Simulation summary

[DFT (r2SCAN)] amorphous indium gallium zinc oxide with an atomic ratio of In:Ga:Zn = 1:1:2, Zn atom (bonded to 4 O; 3.64 Å from the defect) at interstitial H (charge -1; as a hydroxyl; nearest metals Zn at 2.3 Å, In at 2.5 Å, In at 2.8 Å, Zn at 2.8 Å and Ga at 3.1 Å) (remark: not checked against measurements; a learned potential made the glass; it may ionize in a larger cell; metals trap two of the electrons, and in HSE06 such forms are almost never as stable as charge +1; includes a lasting rearrangement of the glass; without the cell's charged background, about 0.2 eV higher per unit of positive charge; with the core hole its sign may differ): initial-state Zn 1s binding-energy shift (relative to its element's mean in the defect-free film) = -0.16 eV, initial-state Zn 1s binding-energy shift (relative to the same atom without the defect) = 0.17 eV
[DFT (r2SCAN)] melt-quenched amorphous InGaZnO4 (quench rate 270 K/ps), Zn atom (bonded to 4 O; 2.48 Å from the defect) at interstitial H (charge +1; as a hydroxyl; nearest metals Zn at 2.4 Å, Zn at 2.5 Å, Ga at 2.6 Å, In at 2.8 Å and Zn at 2.8 Å) (remark: not checked against measurements; a learned potential made the glass; includes a lasting rearrangement of the glass; without the cell's charged background, about 0.2 eV higher per unit of positive charge; with the core hole its sign may differ): initial-state Zn 1s binding-energy shift (relative to its element's mean in the defect-free film) = -0.21 eV, initial-state Zn 1s binding-energy shift (relative to the same atom without the defect) = 0.06 eV
[DFT (r2SCAN)] amorphous Ga-Zn oxide (Ga:Zn = 1:5), Zn atom (with a share of the trapped electrons; neighbours O at 2.02, 2.06 and 2.17 Å; nearest metal Zn at 2.51 Å; 3.29 Å from the defect) at an O vacancy holding one H (charge -1; as H on metal; the missing O was bonded to 4 Zn; nearest metals Zn at 1.8 Å, Zn at 1.8 Å, Zn at 2.2 Å, Zn at 2.7 Å and Zn at 3.3 Å) (remark: not checked against measurements; a learned potential made the glass; metals trap two of the electrons, and in HSE06 such forms are almost never as stable as charge +1; without the cell's charged background, about 0.2 eV higher per unit of positive charge; with the core hole its sign may differ): initial-state Zn 1s binding-energy shift (relative to its element's mean in the defect-free film) = 0.62 eV, initial-state Zn 1s binding-energy shift (relative to the same atom without the defect) = 0.60 eV
[DFT (r2SCAN)] amorphous oxide of In and Zn in the atomic ratio 1:3, Zn atom (bonded to 4 O; 3.38 Å from the defect) at an O vacancy (charge +2; the missing O was bonded to 2 In and 2 Zn; nearest metals Zn at 1.8 Å, Zn at 2.4 Å, In at 2.6 Å, Zn at 2.6 Å and In at 2.7 Å) (remark: not checked against measurements; a learned potential made the glass; without the cell's charged background, about 0.2 eV higher per unit of positive charge; with the core hole its sign may differ): initial-state Zn 1s binding-energy shift (relative to its element's mean in the defect-free film) = -0.25 eV, initial-state Zn 1s binding-energy shift (relative to the same atom without the defect) = -0.05 eV
[DFT (r2SCAN)] amorphous indium gallium zinc oxide with an atomic ratio of In:Ga:Zn = 5:1:6, Zn atom (bonded to 4 O; 2.48 Å from the defect) at interstitial H (charge +1; as a hydroxyl; nearest metals Zn at 2.4 Å, Zn at 2.5 Å, In at 2.5 Å, Zn at 2.5 Å and Ga at 2.6 Å) (remark: not checked against measurements; a learned potential made the glass; without the cell's charged background, about 0.2 eV higher per unit of positive charge; with the core hole its sign may differ): initial-state Zn 1s binding-energy shift (relative to its element's mean in the defect-free film) = 0.13 eV, initial-state Zn 1s binding-energy shift (relative to the same atom without the defect) = 0.36 eV